Calculated properties

a bilayer of GaSe-type GaInTe2 (Te-In-Ga-Te from the bottom) on GaSe-type GaInTe2 (Te-Ga-In-Te from the bottom) with its upper layer shifted 5/12 of the cell's long diagonal from AbbA AccA stacking, sites lettered from the bottom, anions in capitals, AbbA BaaB is at 1/3 / r²SCAN+rVV10 (remark: not checked against measurements) / stacking energy relative to AbbA BaaB: 10.66 meV per unit cell / vertical distance between the nearest atomic planes of adjacent layers: 3.528 angstrom
bilayer of GaSe-type In2SSe (S-In-In-Se from the bottom) in AbbA CbbC stacking, sites labeled bottom to top, uppercase for anions and lowercase for cations / rev-vdW-DF2 (remark: not checked against measurements; sensitive to the choice of valence shells) / stacking energy relative to AbbA BaaB: -6.37 meV per unit cell / vertical distance between the nearest atomic planes of adjacent layers: 2.922 angstrom